Simulation summary

Compound; Symmetry; System; experimental value; Method; Remark; Result
GeSi5C6; P3m1, #156; [11-20] axis strained uniaxially by -1.5%; -; GLLB-SC; -; hole mass (harmonic mean over directions) 0.545 m_e
H3Cu2O3Br; R-3m, #166; -; -; rSCAN; -; calculated band gap 0.00 eV
A15 Ti3Ir; Pm-3n; -; -; PW91; -; density of states within about 0.2 eV of the Fermi level 1.406 states/eV per atom
TiWAl; P-6m2, #187; under 2.5 GPa; -; PBE; -; "density of states at the Fermi level 0.448 states/eV per atom; mean Fermi velocity 5.023 10⁵ m/s"
Rb2ZrWCl6; P-3m1, #164; -; -; MACE-MPA-0 (machine-learned potential); doubtful: it relaxed to a cell whose proportions differ from the given one's by over 8%; bulk modulus 27 GPa
C (carbon); -; freestanding sheet, uniaxial strain of +1% in the sheet plane, transverse to the shortest primitive vector; -; PBE; -; work function 4.45 eV
hexagonal Laves phase HfFe2; -; under 15 GPa; HfFe2 (MgZn2 type (C14), P63/mmc) at ambient pressure: a = 4.978, c = 8.137 Å; PBE; -; "lattice constant a 4.800 Å; lattice constant c 7.838 Å; density 12.32 g/cm³; mean distance to the nearest neighbour 2.528 Å; shortest distance from Fe to its first shell of neighbours 2.379 Å; longest distance from Fe to its first shell of neighbours 2.421 Å"
Ge3Si3N8; Pm, #6; biaxially strained by -2% in the (010) plane; -; PBEsol; -; "longest distance from N to its first shell of neighbours 1.842 Å; strain normal to the (010) plane 1.003 %"